HSE06 predicts that an O vacancy near the interface of the (001) face of monoclinic HfO2 on amorphous SiO2 (3.4 Å into the monoclinic HfO2 from interface 1, at a site bonded to 3 Hf) (remark: one site in one model; a metastable level; the defect moves or rebonds away from this site; a nearby site is lower; a lower state of another sort isn't counted; this method missed its lab check) has an ε(+2/+1) − E_VBM (monoclinic HfO2) of 4.75 eV, an ε(+2/+1) below the conduction band minimum of monoclinic HfO2 of 0.93 eV, an ε(+2/+1) − E_VBM, a-SiO2 of 5.30 eV and a depth of the (+2/+1) defect level below the conduction band edge of amorphous SiO2 of 2.17 eV.